Simulation summary

Formula  Case  Theory  Remark  Log10 of the rate constant in cm³ molecule⁻¹ s⁻¹ (100 °C, high-pressure limit)  Log10 of the rate constant in cm³ molecule⁻¹ s⁻¹ (200 °C, high-pressure limit)  Log10 of the rate constant in cm³ molecule⁻¹ s⁻¹ (300 °C, high-pressure limit)  Log10 of the rate constant in cm³ molecule⁻¹ s⁻¹ (400 °C, high-pressure limit)
gas-phase reaction MoOCl<sub>4</sub> + CH<sub>3</sub>CH<sub>2</sub>OH → MoO(CH<sub>3</sub>CH<sub>2</sub>O)Cl<sub>3</sub> + HCl  -  transition-state theory with Eckart tunneling on PBE0-D3(BJ)//ωB97X-D3(BJ)  the same calculation in ωB97M-V missed its lab check on rates  -14.8  -14.8  -14.8  -14.7
oxidative addition reaction IrCl(CO)<sub>3</sub> + SiH<sub>2</sub>Cl<sub>2</sub> → Ir(SiH<sub>2</sub>Cl)Cl<sub>2</sub>(CO)<sub>3</sub> in the gas phase  -  transition-state theory with Eckart tunneling on ωB97M-V//ωB97X-D3(BJ)  this method missed its lab check on rates; may be far slower at low pressure  -30.0  -26.9  -24.9  -23.4
gas-phase reaction between MoCl<sub>4</sub> and SiCl<sub>3</sub> yielding MoCl<sub>3</sub> and SiCl<sub>4</sub> by abstraction  -  transition-state theory with Eckart tunneling on PW6B95-D3(BJ)//ωB97X-D3(BJ)  not checked against measurements; overstated, as the saddle lies below the reactants  -13.1  -13.6  -13.9  -14.1
the gas-phase ligand exchange BCl2CH3 + Al(CH3)3 → BCl(CH3)2 + Al(CH3)2Cl  -  transition-state theory with Eckart tunneling on CCSD(T)//ωB97X-D3(BJ)  not checked against measurements; overstated, as the saddle lies below the reactants  -15.2  -15.1  -15.0  -14.9
vapor-phase conversion of HfI<sub>4</sub> and TiCl<sub>4</sub> into HfClI<sub>3</sub> and TiCl<sub>3</sub>I by exchange of ligands  -  transition-state theory with Eckart tunneling on PW6B95-D3(BJ)//ωB97X-D3(BJ)  not checked against measurements; a lower saddle may exist; overstated, as the saddle lies below the reactants  -12.9  -13.3  -13.6  -13.8
gas-phase ligand exchange Cu(dmap)2 + AlH(CH3)2 → CuH(dmap) + Al(dmap)(CH3)2  dmap: 1-dimethylamino-2-propoxide  transition-state theory with Eckart tunneling on ωB97M-V//ωB97X-D3(BJ)  not checked against measurements; in ωB97M-V at 300 °C it's limited by collisions, so only an upper bound; overstated, as the saddle lies below the reactants; the pair may be trapped as a complex  -9.5  -9.4  -9.4  -9.4
the gas-phase ligand exchange ReCl5 + Al(CH3)3 → Re(CH3)Cl4 + Al(CH3)2Cl  -  transition-state theory with Eckart tunneling on PW6B95-D3(BJ)//ωB97X-D3(BJ)  not checked against measurements; in ωB97M-V at 300 °C it's limited by collisions, so only an upper bound; a far lower saddle may exist; overstated, as the saddle lies below the reactants; a second search found a slower path, over a saddle; strong spin-orbit coupling is left out  -9.5  -9.5  -9.6  -9.9
gas-phase reaction Si(CH<sub>3</sub>)<sub>4</sub> + PH<sub>3</sub> → CH<sub>3</sub>Si(CH<sub>3</sub>)<sub>2</sub>PH<sub>2</sub> + CH<sub>4</sub>  -  transition-state theory with Eckart tunneling on PBE0-D3(BJ)//ωB97X-D3(BJ)  the same calculation in ωB97M-V missed its lab check on rates  -50.1  -42.3  -37.2  -33.5
the gas-phase protolysis Ni(CH2CHCH2)2 + PH3 → Ni(CH2CHCH2)(PH2) + CH3CHCH2  -  transition-state theory with Eckart tunneling on ωB97M-V//ωB97X-D3(BJ)  this method missed its lab check on rates  -27.2  -24.2  -22.3  -20.9
gas-phase reaction between SiH(CH<sub>3</sub>)<sub>3</sub> and CF<sub>3</sub> yielding Si(CH<sub>3</sub>)<sub>3</sub> and CHF<sub>3</sub> by abstraction  -  transition-state theory with Eckart tunneling on PBE0-D3(BJ)//ωB97X-D3(BJ)  -  -14.2  -14.0  -13.9  -13.8
gas-phase abstraction Cu(Me-amd) + O → Cu(CH<sub>3</sub>NC(CH<sub>3</sub>)NCH<sub>2</sub>) + OH  Me-amd: N,N'-dimethylacetamidinate  transition-state theory with Eckart tunneling on r2SCAN-D4//ωB97X-D3(BJ)  not checked against measurements; in ωB97M-V at 300 °C it's limited by collisions, so only an upper bound; overstated, as the saddle lies below the reactants; the pair may be trapped as a complex  -9.2  -9.2  -9.1  -9.1
the gas-phase ligand exchange TaH3Cp2 + AlH3 → TaH4Cp + AlH2Cp  -  transition-state theory with Eckart tunneling on ωB97M-V//ωB97X-D3(BJ)  not checked against measurements; in ωB97M-V at 300 °C it's limited by the products' separation, so only an upper bound; part of the path wasn't followed, so the barrier may be higher  -31.5  -26.0  -22.5  -20.0
gas-phase silylation Cu(iPr-amd) + SiH2Cl2 → Cu(SiHCl2) + HiPr-amd  HiPr-amd: N,N'-diisopropylacetamidine, iPr-amd: N,N'-diisopropylacetamidinate  transition-state theory with Eckart tunneling on PBE0-D3(BJ)//ωB97X-D3(BJ)  not checked against measurements; overstated, as the saddle lies below the reactants; the pair may be trapped as a complex  -9.7  -10.6  -11.4  -11.9
gas-phase reaction Sn(CH<sub>3</sub>)<sub>4</sub> + CH<sub>3</sub>SH → Sn(CH<sub>3</sub>S)(CH<sub>3</sub>)<sub>3</sub> + CH<sub>4</sub>  -  transition-state theory with Eckart tunneling on r2SCAN-D4//ωB97X-D3(BJ)  the same calculation in ωB97M-V missed its lab check on rates  -32.4  -28.6  -26.0  -24.1
the gas-phase protolysis MoBr4 + N2H4 → Mo(NH2NH)Br3 + HBr  -  transition-state theory with Eckart tunneling on PBE0-D3(BJ)//ωB97X-D3(BJ)  the same calculation in ωB97M-V missed its lab check on rates; overstated, as the saddle lies below the reactants  -12.4  -12.7  -12.8  -12.9
gas-phase reaction MoOCl<sub>3</sub> + N<sub>2</sub>H<sub>4</sub> → MoO(NH<sub>2</sub>NH)Cl<sub>2</sub> + HCl  -  transition-state theory with Eckart tunneling on ωB97M-V//ωB97X-D3(BJ)  this method missed its lab check on rates; overstated, as the saddle lies below the reactants  -12.1  -12.8  -13.2  -13.5
the gas-phase protolysis MoCl3I + HI → MoCl2I2 + HCl  -  transition-state theory with Eckart tunneling on ωB97M-V//ωB97X-D3(BJ)  this method missed its lab check on rates; part of the path wasn't followed, so the barrier may be higher  -20.9  -19.3  -18.3  -17.5
gas-phase protolysis Cu(P(CH3)3)Cp + CH3OH → Cu(P(CH3)3)(CH3O) + CpH  -  transition-state theory with Eckart tunneling on PW6B95-D3(BJ)//ωB97X-D3(BJ)  the same calculation in ωB97M-V missed its lab check on rates  -24.1  -22.1  -20.8  -19.9
vapor-phase conversion of GaH<sub>2</sub>(CH<sub>3</sub>) and AlH<sub>3</sub> into GaH<sub>3</sub> and AlH<sub>2</sub>(CH<sub>3</sub>) by exchange of ligands  -  transition-state theory with Eckart tunneling on CCSD(T)//ωB97X-D3(BJ)  not checked against measurements; overstated, as the saddle lies below the reactants; the pair may be trapped as a complex; its basis overbinds saddles with such heavy atoms, so the barrier is probably too low  -9.4  -9.6  -10.0  -10.4
gas-phase ligand exchange Cu(hfac)(cod) + BH3 → CuH(cod) + BH2OC(CF3)(CHC(CF3)(O))  cod: 1,5-cyclooctadiene, hfac: hexafluoroacetylacetonate  transition-state theory with Eckart tunneling on PW6B95-D3(BJ)//ωB97X-D3(BJ)  not checked against measurements  -24.1  -21.8  -20.3  -19.3